Calculated properties

Fe4Pt3Pd in C2/m, #12 by HISS → density of states within about 0.2 eV of the Fermi level 0.234 states/eV per atom, spin polarisation near the Fermi level -21.01 %, largest spin moment on one atom 3.499 μB
Zr3Ir2PdGaAl2 in Amm2, #38, at the lattice parameters of Ti3Ir2PdGaAl2 by LDA → density of states within about 0.2 eV of the Fermi level 0.465 states/eV per atom
Fe6GaGe in P-6m2 by optB88-vdW → density of states within about 0.2 eV of the Fermi level 0.584 states/eV per atom, spin polarisation near the Fermi level -26.09 %, largest spin moment on one atom 2.256 μB
BaCuTe2 in P4/nmm, #129, biaxial ε_∥ = +0.5%, (001) plane by GGA-PBEsol → density of states within about 0.2 eV of the Fermi level 0.231 states/eV per atom, energy relative to the unstrained cell 0.490 meV/atom, mean in-plane stress, positive in tension 0.468 GPa
Lu3C2 in P-3m1, #164, at the lattice parameters of Sc3C2 by GGA-PBEsol → density of states within about 0.2 eV of the Fermi level 0.845 states/eV per atom, shear modulus (Hill average) 40.78 GPa, Young's modulus (Hill average) 108.6 GPa, elastic constant C11 219.8 GPa, elastic constant C12 97.37 GPa, elastic constant C13 56.26 GPa
LaAu6Si2 in P4/mmm, #123, biaxial ε_∥ = -0.8%, (001) plane by r²SCAN → density of states within about 0.2 eV of the Fermi level 0.363 states/eV per atom, energy relative to the unstrained cell 0.271 meV/atom, mean in-plane stress, positive in tension -0.266 GPa
Ca3YTe4 in Cmmm, #65 by HSEsol → density of states within about 0.2 eV of the Fermi level 0.239 states/eV per atom
MAX-phase Ta2GaC, biaxial ε_∥ = -2%, (0001) plane by GGA-PBEsol → density of states within about 0.2 eV of the Fermi level 0.349 states/eV per atom, energy relative to the unstrained cell 11.49 meV/atom, mean in-plane stress, positive in tension -6.973 GPa
Fe6Ga2N in Fm-3m, #225 by r²SCAN → density of states within about 0.2 eV of the Fermi level 0.829 states/eV per atom, spin polarisation near the Fermi level -59.94 %, largest spin moment on one atom 2.540 μB
NbZrVS6 in P3m1, #156 by LDA → density of states within about 0.2 eV of the Fermi level 0.479 states/eV per atom, spin polarisation near the Fermi level 22.99 %, largest spin moment on one atom 0.963 μB
Sc3HfCo4 in Pmmm, #47, (001)-plane biaxial strain: +1.5%, cell clamped out of plane by GGA-PBEsol → density of states within about 0.2 eV of the Fermi level 0.499 states/eV per atom, spin polarisation near the Fermi level 37.09 %, largest spin moment on one atom 0.534 μB, energy relative to the unstrained cell 5.868 meV/atom, mean in-plane stress, positive in tension 4.494 GPa
Nb4ReMo in Cmmm, at 3 GPa by GGA-PBEsol → density of states within about 0.2 eV of the Fermi level 0.553 states/eV per atom
TaCo4Al5 in P4/mmm, +0.5% biaxial strain in the (001) plane by GGA-PBEsol → density of states within about 0.2 eV of the Fermi level 0.499 states/eV per atom, energy relative to the unstrained cell 0.671 meV/atom, mean in-plane stress, positive in tension 1.549 GPa
ScRuIn5 in P4/mmm, #123 by HSE → density of states within about 0.2 eV of the Fermi level 0.336 states/eV per atom, shear modulus (Hill average) 39.99 GPa, Young's modulus (Hill average) 103.4 GPa, elastic constant C11 147.1 GPa, elastic constant C12 40.48 GPa, elastic constant C13 62.80 GPa
Ti3Cr2C2N3 in I4mm, #107, at a pressure of 12 GPa by GGA-PBEsol → density of states within about 0.2 eV of the Fermi level 0.469 states/eV per atom, spin polarisation near the Fermi level 1.99 %, largest spin moment on one atom 2.189 μB
ScTi3Si2 in Fmm2, #42 by GGA-PBEsol → density of states within about 0.2 eV of the Fermi level 0.939 states/eV per atom